DFT results

| Crystal | Functional | Remark | Shortest O-Ti distance (adsorbate O, surface Ti) [angstrom] | Intra-adsorbate C–C bond length [angstrom] | Internal C-O bond length of the adsorbate [angstrom] |
|---|---|---|---|---|---|
| CH₃CH(CH₃)OH on the mixed silicon/titanium-terminated Ti₅Si₃ (0001) surface | rev-vdW-DF2 | the program warned about an electronic state | 2.12 | 1.51 | 1.48 |